Computed values

According to sX-LDA, the CsAlTe2(100) surface in No. 15 (11.1 Å slab) has an E_vac − E_VBM of 4.94 eV.
According to HISS, an isolated sheet of Bi2Sb4S4Te5 (remark: doubtful) has an E_vac − E_VBM of 5.60 eV.
According to r2SCAN, the Rb2CuAuCl6(100) surface in No. 139 (10.5 Å slab) has an E_vac − E_VBM of 5.99 eV.
According to PBEsol+D3(BJ), the Al2BAs3(100) surface in No. 44 (11.2 Å slab) has an E_vac − E_VBM of 5.17 eV.